Simulation summary

| formula | system | theory | remark | result |
|---|---|---|---|---|
| complexation equilibrium [Pt(H₂O)₄]²⁺ + C₃H₃N₂⁻ ⇌ [Pt(C₃H₄N₂)(OH)(H₂O)₂]⁺ + H₂O in water | ligand, in any protonation state: pyrazole | r2SCAN-D4/SMD//B3LYP-D4 with 12 explicit outer waters | the same calculation in ωB97M-V/SMD missed its lab check; the method's mean absolute error on like measurements is 1.9 log units | log10 of the complex formation constant at 25 °C 20.9 |
| the aqueous equilibrium [GeF4(H2O)2] + F⁻ ⇌ [GeF5(H2O)]⁻ + H2O | - | r2SCAN-D4/SMD//B3LYP-D4 with no outer waters | the same calculation in ωB97M-V/SMD missed its lab check; the method's mean absolute error on like measurements is 8.8 log units | log10 of the complex formation constant at 25 °C 21.9 |
| substitution of H₂O in [AlCl(H₂O)₅]²⁺ by Cl⁻ to give [AlCl₂(H₂O)₄]⁺ in water | - | ωB97M-V/SMD//B3LYP-D4 with 12 explicit outer waters plus a DLPNO-CCSD(T) correction found without them | the same calculation in ωB97M-V/SMD missed its lab check; the method's mean absolute error on like measurements is 2.3 log units; a structure keeps a stray imaginary mode | log10 of the complex formation constant at 25 °C -4.8 |
| the aqueous equilibrium [Al(H2O)6]³⁺ + C6H12NO4⁻ ⇌ [Al(C6H13NO4)(OH)(H2O)4]²⁺ + H2O | ligand, in any protonation state: bicinate | r2SCAN-D4/SMD//B3LYP-D4 with no outer waters | the same calculation in ωB97M-V/SMD missed its lab check; the method's mean absolute error on like measurements is 8.8 log units | log10 of the complex formation constant at 25 °C 20.2 |
| substitution of H₂O in [Ni(H₂O)₆]²⁺ by I⁻ to give [NiI(H₂O)₅]⁺ in water | - | PBE0-D3(BJ)/SMD//B3LYP-D4 with no outer waters | the same calculation in ωB97M-V/SMD missed its lab check; the method's mean absolute error on like measurements is 8.8 log units | log10 of the complex formation constant at 25 °C 4.6 |
| [Ru(H₂O)₆]³⁺ + CH₃O₃S⁻ ⇌ [Ru(CH₃O₃S)(H₂O)₅]²⁺ + H₂O in water | ligand, in any protonation state: methanesulfonate | LC-ωPBE-D3(BJ)/SMD//B3LYP-D4 with no outer waters | the same calculation in ωB97M-V/SMD missed its lab check; the method's mean absolute error on like measurements is 8.8 log units | log10 of the complex formation constant at 25 °C 6.3 |
| the aqueous equilibrium [Ru(H2O)6]²⁺ + C3H4N2 ⇌ [Ru(C3H4N2)(H2O)5]²⁺ + H2O | ligand, in any protonation state: pyrazole | ωB97M-V/SMD//B3LYP-D4 with 12 explicit outer waters plus a DLPNO-CCSD(T) correction found without them | the same calculation in ωB97M-V/SMD missed its lab check; the method's mean absolute error on like measurements is 2.3 log units; a structure keeps a stray imaginary mode | log10 of the complex formation constant at 25 °C 9.7 |
| aqueous equilibrium [In(H2O)6]³⁺ + P2O7⁴⁻ ⇌ [In(HP2O7)(OH)(H2O)3]⁻ + 2 H2O | ligand, in any protonation state: pyrophosphate | PBE0-D3(BJ)/SMD//B3LYP-D4 with 12 explicit outer waters | the same calculation in ωB97M-V/SMD missed its lab check; the method's mean absolute error on like measurements is 2.2 log units | log10 of the complex formation constant at 25 °C 14.4 |
| substitution of H₂O in [Pt(H₂O)₄]²⁺ by Cl⁻ to give [PtCl(H₂O)₃]⁺ in water | - | r2SCAN-D4/SMD//B3LYP-D4 with no outer waters | the same calculation in ωB97M-V/SMD missed its lab check; the method's mean absolute error on like measurements is 8.8 log units | log10 of the complex formation constant at 25 °C 18.5 |
| [Al(H₂O)₆]³⁺ + C₂F₃O₂⁻ ⇌ [Al(C₂F₃O₂)(H₂O)₅]²⁺ + H₂O in water | ligand, in any protonation state: trifluoroacetate | r2SCAN-D4/SMD//B3LYP-D4 with no outer waters | the same calculation in ωB97M-V/SMD missed its lab check; the method's mean absolute error on like measurements is 8.8 log units | log10 of the complex formation constant at 25 °C 6.8 |
| displacement of 2 H₂O from [Ni(C₂H₈N₂)(H₂O)₄]²⁺(aq) by C₂H₈N₂(aq) to form [Ni(C₂H₈N₂)₂(H₂O)₂]²⁺(aq) | ligand, in any protonation state: ethylenediamine | LC-ωPBE-D3(BJ)/SMD//B3LYP-D4 with no outer waters | the same calculation in ωB97M-V/SMD missed its lab check; the method's mean absolute error on like measurements is 8.8 log units | log10 of the complex formation constant at 25 °C 14.2 |
| equilibrium [BiCl₃(H₂O)₃](aq) + Cl⁻(aq) ⇌ [BiCl₄(H₂O)₂]⁻(aq) + H₂O | - | ωB97M-V/C-PCM//B3LYP-D4 with no outer waters | the same calculation in ωB97M-V/SMD missed its lab check | log10 of the complex formation constant at 25 °C 6.1 |
| substitution of H₂O in [AuBr(H₂O)₃]²⁺ by Br⁻ to give [AuBr₂(H₂O)₂]⁺ in water | - | PBE0-D3(BJ)/SMD//B3LYP-D4 with no outer waters | the same calculation in ωB97M-V/SMD missed its lab check; the method's mean absolute error on like measurements is 8.8 log units | log10 of the complex formation constant at 25 °C 27.5 |
| complexation equilibrium [Cu(H₂O)₆]²⁺ + H₂NSO₃⁻ ⇌ [Cu(H₂NSO₃)(H₂O)₅]⁺ + H₂O in water | ligand, in any protonation state: sulfamate | ωB97M-V/SMD//B3LYP-D4 with 12 explicit outer waters | this method missed its lab check; the method's mean absolute error on like measurements is 1.8 log units | log10 of the complex formation constant at 25 °C 1.6; standard Gibbs free energy change for the reaction at 25 °C -9.4 kJ/mol |
| C₃H₆NO₃⁻ binding to [Cu(H₂O)₄]⁺ in water to give [Cu(C₃H₆NO₃)(H₂O)₂] with release of 2 H₂O | ligand, in any protonation state: L-serinate | PBE0-D3(BJ)/SMD//B3LYP-D4 with no outer waters | the same calculation in ωB97M-V/SMD missed its lab check; the method's mean absolute error on like measurements is 8.8 log units; a structure keeps a stray imaginary mode | log10 of the complex formation constant at 25 °C 10.3 |
| [Fe(C₆H₄O₂)(H₂O)₄]⁺(aq) + C₆H₄O₂²⁻(aq) ⇌ [Fe(C₆H₄O₂)₂(H₂O)₂]⁻(aq) + 2 H₂O | ligand, in any protonation state: catecholate | r2SCAN-D4/SMD//B3LYP-D4 with no outer waters | the same calculation in ωB97M-V/SMD missed its lab check; the method's mean absolute error on like measurements is 8.8 log units; a ligand is largely a radical, so the oxidation state is only formal | log10 of the complex formation constant at 25 °C 31.6 |